Calculated properties

Compound & Symmetry & System & Method & Result \\
\hline
LiCrTe2O6 & P3, no. 143 & - & a learned potential, harmonic, on a structure that the potential relaxed and DFT didn't & MLIP-predicted lowest ω_opt(Γ) (< 0 if imaginary) 104 cm⁻¹; highest Γ-point phonon frequency without LO-TO splitting (machine-learning potential) 862 cm⁻¹; lowest cell-doubling zone-boundary phonon frequency (MLIP, imaginary modes shown as negative) 39 cm⁻¹; imaginary soft-mode frequency from an ML potential (most negative value, 0 if none) 0 cm⁻¹; phonon ω_max (MLIP) 889 cm⁻¹; average vibrational frequency calculated with a machine-learned force field 368 cm⁻¹ \\
nitrogen(III) fluoride & R3m, no. 160 & - & a learned potential, harmonic, on a structure that the potential relaxed and DFT didn't & MLIP-predicted lowest ω_opt(Γ) (< 0 if imaginary) 47 cm⁻¹; highest Γ-point phonon frequency without LO-TO splitting (machine-learning potential) 1036 cm⁻¹; lowest cell-doubling zone-boundary phonon frequency (MLIP, imaginary modes shown as negative) -10 cm⁻¹; phonon ω_max (MLIP) 1056 cm⁻¹ \\
Ti3Nb3Ga2 & R32 & - & a learned potential, harmonic, on a structure that the potential relaxed and DFT didn't & MLIP-predicted lowest ω_opt(Γ) (< 0 if imaginary) 97 cm⁻¹; highest Γ-point phonon frequency without LO-TO splitting (machine-learning potential) 311 cm⁻¹; lowest cell-doubling zone-boundary phonon frequency (MLIP, imaginary modes shown as negative) 65 cm⁻¹; imaginary soft-mode frequency from an ML potential (most negative value, 0 if none) 0 cm⁻¹; phonon ω_max (MLIP) 311 cm⁻¹; average vibrational frequency calculated with a machine-learned force field 162 cm⁻¹ \\
Ta3YLa2O12 & C2/c, no. 15 & - & a learned potential, harmonic, on a structure that the potential relaxed and DFT didn't & MLIP-predicted lowest ω_opt(Γ) (< 0 if imaginary) 83 cm⁻¹; highest Γ-point phonon frequency without LO-TO splitting (machine-learning potential) 816 cm⁻¹; lowest cell-doubling zone-boundary phonon frequency (MLIP, imaginary modes shown as negative) 45 cm⁻¹; imaginary soft-mode frequency from an ML potential (most negative value, 0 if none) 0 cm⁻¹; phonon ω_max (MLIP) 855 cm⁻¹; average vibrational frequency calculated with a machine-learned force field 358 cm⁻¹ \\
GaBa3LiP2H2S & Pmm2, no. 25 & - & a learned potential, harmonic, on a structure that the potential relaxed and DFT didn't & MLIP-predicted lowest ω_opt(Γ) (< 0 if imaginary) 34 cm⁻¹; highest Γ-point phonon frequency without LO-TO splitting (machine-learning potential) 1004 cm⁻¹; lowest cell-doubling zone-boundary phonon frequency (MLIP, imaginary modes shown as negative) 10 cm⁻¹; imaginary soft-mode frequency from an ML potential (most negative value, 0 if none) 0 cm⁻¹; phonon ω_max (MLIP) 1098 cm⁻¹; average vibrational frequency calculated with a machine-learned force field 316 cm⁻¹ \\
Zr5S8 & R-3m, no. 166 & - & a learned potential, harmonic, on a structure that the potential relaxed and DFT didn't & MLIP-predicted lowest ω_opt(Γ) (< 0 if imaginary) 90 cm⁻¹; highest Γ-point phonon frequency without LO-TO splitting (machine-learning potential) 396 cm⁻¹; lowest cell-doubling zone-boundary phonon frequency (MLIP, imaginary modes shown as negative) -77 cm⁻¹; imaginary soft-mode frequency from an ML potential (most negative value, 0 if none) -77 cm⁻¹; phonon ω_max (MLIP) 396 cm⁻¹ \\
Sc9Mo11Ge4Si12 & Pm & element: Ge & a learned potential, harmonic, on a structure that the potential relaxed and DFT didn't & MLIP-predicted lowest ω_opt(Γ) (< 0 if imaginary) 83 cm⁻¹; highest Γ-point phonon frequency without LO-TO splitting (machine-learning potential) 432 cm⁻¹; lowest cell-doubling zone-boundary phonon frequency (MLIP, imaginary modes shown as negative) 50 cm⁻¹; imaginary soft-mode frequency from an ML potential (most negative value, 0 if none) 0 cm⁻¹; phonon ω_max (MLIP) 435 cm⁻¹; average vibrational frequency calculated with a machine-learned force field 253 cm⁻¹ \\
TlSr2 & P6_3/mmc, no. 194 & - & a learned potential, harmonic, on a structure that the potential relaxed and DFT didn't & MLIP-predicted lowest ω_opt(Γ) (< 0 if imaginary) 37 cm⁻¹; highest Γ-point phonon frequency without LO-TO splitting (machine-learning potential) 129 cm⁻¹; lowest cell-doubling zone-boundary phonon frequency (MLIP, imaginary modes shown as negative) -45 cm⁻¹; imaginary soft-mode frequency from an ML potential (most negative value, 0 if none) -45 cm⁻¹; phonon ω_max (MLIP) 146 cm⁻¹ \\
In2NbTi2Ca & P4/mmm, no. 123 & - & a learned potential, harmonic, on a structure that the potential relaxed and DFT didn't & MLIP-predicted lowest ω_opt(Γ) (< 0 if imaginary) 75 cm⁻¹; highest Γ-point phonon frequency without LO-TO splitting (machine-learning potential) 244 cm⁻¹; lowest cell-doubling zone-boundary phonon frequency (MLIP, imaginary modes shown as negative) 43 cm⁻¹; imaginary soft-mode frequency from an ML potential (most negative value, 0 if none) 0 cm⁻¹; phonon ω_max (MLIP) 248 cm⁻¹; average vibrational frequency calculated with a machine-learned force field 152 cm⁻¹ \\
Co2LuSi2 & I4/mmm, no. 139 & - & a learned potential, harmonic, on a structure that the potential relaxed and DFT didn't & MLIP-predicted lowest ω_opt(Γ) (< 0 if imaginary) 143 cm⁻¹; highest Γ-point phonon frequency without LO-TO splitting (machine-learning potential) 447 cm⁻¹; lowest cell-doubling zone-boundary phonon frequency (MLIP, imaginary modes shown as negative) 94 cm⁻¹; imaginary soft-mode frequency from an ML potential (most negative value, 0 if none) 0 cm⁻¹; phonon ω_max (MLIP) 447 cm⁻¹; average vibrational frequency calculated with a machine-learned force field 258 cm⁻¹ \\
LaO3 & Cmcm, no. 63 & - & a learned potential, harmonic, on a structure that the potential relaxed and DFT didn't & MLIP-predicted lowest ω_opt(Γ) (< 0 if imaginary) -454 cm⁻¹; highest Γ-point phonon frequency without LO-TO splitting (machine-learning potential) 1184 cm⁻¹; lowest cell-doubling zone-boundary phonon frequency (MLIP, imaginary modes shown as negative) -464 cm⁻¹; imaginary soft-mode frequency from an ML potential (most negative value, 0 if none) -464 cm⁻¹; phonon ω_max (MLIP) 1184 cm⁻¹ \\
Al2Zr3 & P4/mbm, no. 127 & - & a learned potential, harmonic, on a structure that the potential relaxed and DFT didn't & MLIP-predicted lowest ω_opt(Γ) (< 0 if imaginary) 101 cm⁻¹; highest Γ-point phonon frequency without LO-TO splitting (machine-learning potential) 396 cm⁻¹; lowest cell-doubling zone-boundary phonon frequency (MLIP, imaginary modes shown as negative) -62 cm⁻¹; imaginary soft-mode frequency from an ML potential (most negative value, 0 if none) -62 cm⁻¹; phonon ω_max (MLIP) 396 cm⁻¹ \\
Na4CaFe3P4O16 & P-1, no. 2 & - & a learned potential, harmonic, on a structure that the potential relaxed and DFT didn't & MLIP-predicted lowest ω_opt(Γ) (< 0 if imaginary) 69 cm⁻¹; highest Γ-point phonon frequency without LO-TO splitting (machine-learning potential) 1143 cm⁻¹; lowest cell-doubling zone-boundary phonon frequency (MLIP, imaginary modes shown as negative) -28 cm⁻¹; imaginary soft-mode frequency from an ML potential (most negative value, 0 if none) -28 cm⁻¹; phonon ω_max (MLIP) 1165 cm⁻¹ \\
HfW2O8 & C2/m & - & a learned potential, harmonic, on a structure that the potential relaxed and DFT didn't & MLIP-predicted lowest ω_opt(Γ) (< 0 if imaginary) -173 cm⁻¹; highest Γ-point phonon frequency without LO-TO splitting (machine-learning potential) 1046 cm⁻¹; lowest cell-doubling zone-boundary phonon frequency (MLIP, imaginary modes shown as negative) -180 cm⁻¹; imaginary soft-mode frequency from an ML potential (most negative value, 0 if none) -180 cm⁻¹; phonon ω_max (MLIP) 1059 cm⁻¹ \\
Rb2GeI2Cl2 & Cmcm & - & a learned potential, harmonic, on a structure that the potential relaxed and DFT didn't & MLIP-predicted lowest ω_opt(Γ) (< 0 if imaginary) 13 cm⁻¹; highest Γ-point phonon frequency without LO-TO splitting (machine-learning potential) 203 cm⁻¹; lowest cell-doubling zone-boundary phonon frequency (MLIP, imaginary modes shown as negative) 9 cm⁻¹; imaginary soft-mode frequency from an ML potential (most negative value, 0 if none) 0 cm⁻¹; phonon ω_max (MLIP) 301 cm⁻¹; average vibrational frequency calculated with a machine-learned force field 91 cm⁻¹ \\
trifluorophosphine & P2_13, no. 198 & - & a learned potential, harmonic, on a structure that the potential relaxed and DFT didn't & MLIP-predicted lowest ω_opt(Γ) (< 0 if imaginary) 26 cm⁻¹; highest Γ-point phonon frequency without LO-TO splitting (machine-learning potential) 893 cm⁻¹; lowest cell-doubling zone-boundary phonon frequency (MLIP, imaginary modes shown as negative) -11 cm⁻¹; phonon ω_max (MLIP) 909 cm⁻¹ \\